Computed values

1. Be3BrCl5 (Pna21): HSE06+D3 volume per atom 22.4 Å³/atom
2. CaBe3O4 (P-62c): r2SCAN meta-GGA volume per atom 9.7 Å³/atom
3. Ge2SbTe2 (R3m), temperature: 300, bands: hse06, carriers: electrons, doping: 19: phonons at Γ and the response to a field (r²SCAN+rVV10) AMSET input static dielectric constant ε0 76.9, effective energy of the polar optical phonons 17 meV
4. AgNbO3 (silver metaniobate) (C2/m): r2SCAN meta-GGA shear modulus 22 GPa, Young's modulus 59 GPa
5. VRe4N3 (P-6m2), (0001) surface: r2SCAN meta-GGA surface formation energy 1.28 J/m²
6. PrPa2Ni3 (Cmcm): r2SCAN meta-GGA vF 2.48 10⁵ m/s
7. BaCaCd2Sn2P4 (R3m): r2SCAN meta-GGA net magnetic moment μ 0.00 Bohr magnetons per atom
8. LuZr2NbO8 (C2): r2SCAN meta-GGA theoretical density 6.90 g/cm^3, E_hull (compound itself excluded from the hull) 28 meV per atom, cohesive energy of the solid 7.29 eV per atom
9. LiAuGe2Cl6 (Pa-3): r2SCAN meta-GGA theoretical density 3.60 g/cm^3, E_hull (compound itself excluded from the hull) 18 meV per atom, cohesive energy of the solid 3.14 eV per atom
10. Rb2PbF6 (P-3m1), (01-11) surface: r2SCAN meta-GGA ionisation energy 9.19 eV
11. TlPdTe (Pnma): r2SCAN meta-GGA heat of formation -0.30 eV per atom
12. Li2MgSc4Si8O24 (C2/m): DFT (PBEsol) theoretical density 2.98 g/cm^3, E_hull (compound itself excluded from the hull) 29 meV per atom
13. Cu4Zn (I4/m): r2SCAN meta-GGA theoretical density 8.98 g/cm^3, E_hull (compound itself excluded from the hull) 3 meV per atom, cohesive energy of the solid 3.47 eV per atom, DOS at the Fermi level 0.27 per eV per atom
14. rock-salt lead monotelluride: HSE06+D3 calculated smallest valence-to-conduction band separation at the same k-point 1.02 eV, theoretical density 8.52 g/cm^3 [experimental value: smallest direct gap 0.32 eV (rocksalt, 300 K), density 8.16 g/cm³ (300 K)]
15. La2O2S (lanthanum oxysulphide) (Amm2): r2SCAN meta-GGA theoretical density 5.40 g/cm^3, cohesive energy of the solid 6.69 eV per atom [experimental value: La2O2S (P-3m1): density 5.77 g/cm³]
16. Pd3CuZn5 (I4mm): r2SCAN meta-GGA intermediate-to-maximum principal plasma frequency ratio 1, solar absorptivity of a planar surface 24 %, light transmittance τv of a layer of thickness 10 nm under daylight illumination 41 %, −ε1/ε2 at 633 nm 1.49, optical reflectance for 633 nm light 77 %, difference in %R between polarizations (λ = 633 nm) 4 points